Simulation summary

substitutional nitrogen (N_O) near the interface in an amorphous HfO2-on-InGaZn4O7 stack, both layers amorphous, at a depth of 2.9 Å in amorphous InGaZn4O7 from interface 2, with 1 Ga and 3 Zn nearest neighbors / HSE06 (remark: one site in one model; a metastable level; the glass itself may hold the carrier; includes a wider rearrangement of the stack; not converged with the cell's size; its depth differs with its charge; this method missed its lab check) / Fermi level above the amorphous InGaZn4O7 VBM at which charge states +2 and +1 have equal formation energy 2.07 eV / thermodynamic transition level (+2/+1), energy below the conduction band minimum of amorphous InGaZn4O7 0.41 eV / Fermi level above the amorphous HfO2 VBM at which charge states +2 and +1 have equal formation energy 2.09 eV / thermodynamic transition level (+2/+1), energy below the conduction band minimum of amorphous HfO2 3.46 eV / Fermi level above the amorphous InGaZn4O7 VBM at which charge states +1 and 0 have equal formation energy 2.35 eV / thermodynamic transition level (+1/0), energy below the conduction band minimum of amorphous InGaZn4O7 0.13 eV
F_i near the a-Al2O3/a-InGaZn4O7 interface, in amorphous InGaZn4O7, 7.0 Å from interface 1, coordinated by 1 In and 1 Zn in charge state +1 and by 1 In and 1 Zn in charge state -1 / HSE06 (remark: one site in one model; involves a charge at which the stack's own anions bond to each other; this method missed its lab check) / Fermi level above the amorphous InGaZn4O7 VBM at which charge states +1 and -1 have equal formation energy 1.28 eV / thermodynamic transition level (+1/-1), energy below the conduction band minimum of amorphous InGaZn4O7 1.19 eV / Fermi level above the amorphous Al2O3 VBM at which charge states +1 and -1 have equal formation energy 0.93 eV / thermodynamic transition level (+1/-1), energy below the conduction band minimum of amorphous Al2O3 4.50 eV